Computed values

MgMnTe2 [#115] was studied in r2SCAN+rVV10 and PBEsol+U (remark: signs depend on the cell's orientation), where its piezoelectric charge coefficient d15 equals -6.5 pC/N and its piezoelectric charge coefficient d31 equals -2.3 pC/N.
GaAlCrF6 [#5] was studied in r2SCAN+U and HSE06 (remark: signs depend on the cell's orientation), where its piezoelectric charge coefficient d34 equals -4.1 pC/N and its piezoelectric charge coefficient d36 equals 22.5 pC/N.
TaV2O6 [P1] was studied in r2SCAN+U and HSE06 (remark: signs depend on the cell's orientation), where its piezoelectric charge coefficient d11 equals -9.9 pC/N, its piezoelectric charge coefficient d12 equals 0.8 pC/N, its piezoelectric charge coefficient d13 equals 1.9 pC/N, its piezoelectric charge coefficient d14 equals -1.6 pC/N, its piezoelectric charge coefficient d15 equals -0.9 pC/N and its piezoelectric charge coefficient d16 equals -2.0 pC/N.
Mg2CdZnS4 [#121] was studied in r2SCAN meta-GGA (remark: signs depend on the cell's orientation), where its piezoelectric charge coefficient d14 equals -7.9 pC/N and its piezoelectric charge coefficient d36 equals -8.4 pC/N.
Within r2SCAN meta-GGA, YScCF2 [P3m1] (remark: signs depend on the cell's orientation) is found to have a piezoelectric charge coefficient d15 of 1.1 pC/N, a piezoelectric charge coefficient d22 of -6.4 pC/N, a piezoelectric charge coefficient d31 of -0.2 pC/N and a piezoelectric charge coefficient d33 of -2.4 pC/N.
Within r2SCAN meta-GGA, LiVO2(TeO3) [#19] (remark: signs depend on the cell's orientation) is found to have a piezoelectric charge coefficient d14 of -24.5 pC/N, a piezoelectric charge coefficient d25 of -7.2 pC/N and a piezoelectric charge coefficient d36 of -16.4 pC/N.
Within r2SCAN meta-GGA, barium platinate [#186] (remark: signs depend on the cell's orientation) is found to have a piezoelectric charge coefficient d15 of 31.6 pC/N, a piezoelectric charge coefficient d31 of 5.4 pC/N and a piezoelectric charge coefficient d33 of 4.4 pC/N.
doubly ordered perovskite NaYNiWO6 was studied in r2SCAN+U and HSE06 (remark: signs depend on the cell's orientation), where its piezoelectric charge coefficient d14 equals 0.7 pC/N, its piezoelectric charge coefficient d16 equals 2.8 pC/N, its piezoelectric charge coefficient d21 equals 1.5 pC/N, its piezoelectric charge coefficient d22 equals 0.9 pC/N, its piezoelectric charge coefficient d23 equals 0.7 pC/N and its piezoelectric charge coefficient d25 equals -2.6 pC/N.
Measurements on CdTe (F-43m) find a piezoelectric coefficient d14 of 1.68 pC/N (zincblende). zinc-blende cadmium telluride [#216] was studied in r2SCAN+rVV10 and r2SCAN (remark: signs depend on the cell's orientation), where its piezoelectric charge coefficient d14 equals 4.5 pC/N.
Zn2MnSbO6 [#1] was studied in r2SCAN+U and HSE06 (remark: signs depend on the cell's orientation), where its piezoelectric charge coefficient d31 equals 2.7 pC/N, its piezoelectric charge coefficient d32 equals 1.4 pC/N, its piezoelectric charge coefficient d33 equals -3.5 pC/N, its piezoelectric charge coefficient d34 equals -4.3 pC/N, its piezoelectric charge coefficient d35 equals -0.1 pC/N and its piezoelectric charge coefficient d36 equals -1.1 pC/N.
Within r2SCAN+U and HSE06, Zr11VO24 [#25] (remark: signs depend on the cell's orientation) is found to have a piezoelectric charge coefficient d15 of 113 pC/N, a piezoelectric charge coefficient d24 of 58.6 pC/N, a piezoelectric charge coefficient d31 of 2.0 pC/N, a piezoelectric charge coefficient d32 of -1.1 pC/N and a piezoelectric charge coefficient d33 of 0.3 pC/N.
Within r2SCAN meta-GGA, MgZn2O3 [Imm2] (remark: signs depend on the cell's orientation) is found to have a piezoelectric charge coefficient d15 of 11.0 pC/N, a piezoelectric charge coefficient d24 of -11.2 pC/N, a piezoelectric charge coefficient d31 of 5.4 pC/N, a piezoelectric charge coefficient d32 of -5.6 pC/N and a piezoelectric charge coefficient d33 of 0.0 pC/N.